DFT results

Q: What does LAK on r2SCAN geometries give for an O atom (neighbours Zn at 1.82 Å (which has 3 O), Ga at 1.88 Å (4 O), Zn at 1.90 Å (4 O); 2.99 Å from the defect) at an O vacancy (charge 0; the missing O was bonded to 2 Ga and 1 Zn; nearest metals Ga at 1.6 Å, Ga at 1.7 Å, Zn at 2.6 Å, Ga at 3.3 Å and Zn at 3.5 Å) in amorphous InGaZnO4 of low density (5.24 g/cm³) (remark: such values missed their lab check; a learned potential made the glass)?
A: The quadrupole coupling C_Q of ¹⁷O is 5.33 MHz and the field-gradient asymmetry η is 0.34.